Task: estimate the hybrid DFT (HSE06) result for trigonal HgCd₂SSe₂ in P3m1.
Answer: calculated energy gap 0.88 eV

Q: What does hybrid DFT (HSE06) give for tetragonal YAg₅ in P4/mmm?
A: The lowest optical-branch frequency at the BZ center (negative for an imaginary mode) is 69.11 cm-1.